Computed values

[DFT (PBEsol)] NaAgCl2 (P4/mmm, no. 123), 1/1 SL: hole effective mass m_h* harmonically averaged over directions = 0.649 m0, polycrystalline shear modulus in the Voigt-Reuss-Hill approximation = 12.96 GPa, Hill-averaged Young's modulus = 35.13 GPa, Poisson's ratio (Voigt–Reuss–Hill average) = 0.355, polycrystalline longitudinal elastic wave velocity v_l = 3.790 km/s, transverse elastic wave velocity in the polycrystal = 1.795 km/s
[PBE+D3(BJ)] BaSrCa2N2Cl2 (R3m), 2 + 2 superlattice (remark: doubtful): hole effective mass m_h* harmonically averaged over directions = 3.863 m0
[DFT (PBE)] CuGaSeS (P-4, no. 81), 2/2 SL: hole effective mass m_h* harmonically averaged over directions = 0.181 m0, polycrystalline shear modulus in the Voigt-Reuss-Hill approximation = 31.98 GPa, Hill-averaged Young's modulus = 82.80 GPa, Poisson's ratio (Voigt–Reuss–Hill average) = 0.294, polycrystalline longitudinal elastic wave velocity v_l = 4.749 km/s, transverse elastic wave velocity in the polycrystal = 2.564 km/s
[r2SCAN+SOC] CsCl-type rubidium bromide (Pm-3m, no. 221) (remark: doubtful): hole effective mass m_h* harmonically averaged over directions = 1.246 m0
[mBJ] MgCdZn2O4 (P-4m2, no. 115), 1/1 SL: hole effective mass m_h* harmonically averaged over directions = 1.159 m0
[r2SCAN meta-GGA] Mg2TlInH6 (P4/mmm, no. 123), 1/1 SL (remark: doubtful: the gap is so narrow that the bands may be inverted): hole effective mass m_h* harmonically averaged over directions = 0.256 m0
[DFT-LDA] ScGaO3 (P6_3/mmc, no. 194): hole effective mass m_h* harmonically averaged over directions = 1.058 m0
[DFT-LDA] NaLiTaNbO6 (R3), 2 + 2 superlattice (remark: doubtful): hole effective mass m_h* harmonically averaged over directions = 2.411 m0
[DFT-LDA] Mo4S4Se3Te (Pm, no. 6): hole effective mass m_h* harmonically averaged over directions = 0.952 m0
[rev-vdW-DF2] SnGeSeTe (Pmc21): hole effective mass m_h* harmonically averaged over directions = 0.304 m0
[DFT (PBE)] ZrPtGe (F-43m, no. 216): hole effective mass m_h* harmonically averaged over directions = 0.410 m0
[mBJ] Li3PSe2S2 (P-42m), 2 + 2 superlattice: hole effective mass m_h* harmonically averaged over directions = 2.069 m0
[r2SCAN meta-GGA] MgZnHgTe3 (Imm2, no. 44): hole effective mass m_h* harmonically averaged over directions = 0.243 m0
[DFT (PBE)] InGaSe2 (Pmn21): hole effective mass m_h* harmonically averaged over directions = 0.460 m0
[DFT (PBE)] lanthanum lutetium oxide (LaLuO3) (P3m1, no. 156) (remark: doubtful): hole effective mass m_h* harmonically averaged over directions = 1.138 m0
[DFT (PBE)] Sc2AlN3 (Immm, no. 71): hole effective mass m_h* harmonically averaged over directions = 0.390 m0